First-principles data

Crystal & Symmetry & System & Functional & Remark & Relaxed ΔW$_{sep}$ per C atom (bulk-to-surface E$_{seg}$, negative if embrittling) [eV] & Relative change in relaxed work of separation with respect to the pure crystal [%] & Ideal work of separation to form two relaxed surfaces [J m-2] \\
\hline
cubic NTi & Fm$\bar{3}$m, #225 & (100) cleavage through a layer of substitutional C on N sites, 1 C per 4 primitive 2D cells (2.79 nm⁻²), neutral cell, cleavage plane between layers 2.12 Å apart, both faces expose Ti and N & RPBE on rescaled r2SCAN geometries & not checked against measurements & 0.24 & 5.2 & 2.15 \\
MoSi2 & I4/mmm & cleavage through a sheet of interstitial C in the (001) plane, C11b structure, 2.44 C per nm² or 1 per 4 primitive cells of the plane, neutral cell, cut between atomic planes 1.33 Å apart, with Si outermost on both sides & PBEsol on rescaled r2SCAN geometries & not checked against measurements & -3.74 & -27.9 & 3.80 \\